Calculated properties

[r2SCAN+rVV10] lone Ru ad-atom on Cu(111): nearest-neighbor Cu distance at the lowest-energy site = 2.43 Å, adatom z coordinate at its ground-state site, with the clean surface's topmost atom at z = 0 = 1.88 Å, Bader partial charge at the energetically preferred site = 0.10 e, abs(ms) of the adatom from Hirshfeld partitioning, lowest-energy adsorption site = 2.62 Bohr magnetons, hcp−fcc hollow-site energy difference = 0.010 eV